Calculated properties

crystal & case & method & remark & result \\
\hline
an adlayer of (CH3)3CN on Mo/N-terminated β-Mo2N(001) & 1.62 nm² cell & rev-vdW-DF2 & - & work function (2.5 per nm²) 3.24 eV; mean Bader charge per adsorbate (2.5 per nm²) -0.93 e; work function (3.1 per nm²) 3.08 eV; mean Bader charge per adsorbate (3.1 per nm²) -0.87 e; work function (3.7 per nm²) 3.08 eV; mean Bader charge per adsorbate (3.7 per nm²) -0.78 e \\
EtCp overlayer on the (10-11) face of ruthenium & simulation cell of 0.93 nm² in the surface plane & rev-vdW-DF2 & - & work function (1.1 per nm²) 3.94 eV; mean Bader charge per adsorbate (1.1 per nm²) -0.52 e; work function (2.2 per nm²) 3.72 eV; mean Bader charge per adsorbate (2.2 per nm²) -0.65 e; work function (3.2 per nm²) 3.41 eV; mean Bader charge per adsorbate (3.2 per nm²) -0.69 e \\
layer of adsorbed C atoms on Ni/Si-terminated NiSi(010) (lattice parameters b < a < c) & simulation cell of 1.16 nm² in the surface plane & rev-vdW-DF2 & the surface itself rearranges; at best metastable in rev-vdW-DF2 & work function (12.1 per nm²) 4.87 eV; mean Bader charge per adsorbate (12.1 per nm²) -1.76 e; work function (13.9 per nm²) 5.07 eV; mean Bader charge per adsorbate (13.9 per nm²) -1.73 e \\
(110) facet of CsCl-type RuSi, Ru/Si-terminated, with adsorbed CH3C & simulation cell of 0.97 nm² in the surface plane & rev-vdW-DF2 & - & work function (9.3 per nm²) 3.81 eV; mean Bader charge per adsorbate (9.3 per nm²) -1.21 e; work function (10.3 per nm²) 3.43 eV; mean Bader charge per adsorbate (10.3 per nm²) -1.02 e \\